First-principles data

compound  symmetry  case  theory  remark  result
orthorhombic Ba2 In1 Sb1 Se5  Cmc21  -  r²SCAN+rVV10  -  magnetic moment 0.00 μB/atom
tetragonal O8 S2 Th1  P4/nnc  -  r2SCAN  -  magnetic moment 0.00 μB/atom
trigonal Cs2 F6 Hf1  P-3m1  gap: own, wavelength: 589, thickness: 500  r²SCAN with independent particles and r²SCAN's gap, where absorption reaches 1 per μm  -  photon energy at which absorption reaches 1 per μm 8.45 eV
triclinic Ca1 Nb1 O6 V1  P1  -  r²SCAN+rVV10  without LO-TO splitting  highest zone-center phonon 905 cm-1